Calculated properties

Compound	Space group	Theory	Remark	Energy relative to the P63/mmc ordering [meV/atom]
Lu2AsTe	P-3m1	r2SCAN+SOC	doubtful: it includes the strain energy of another functional's geometry	102.8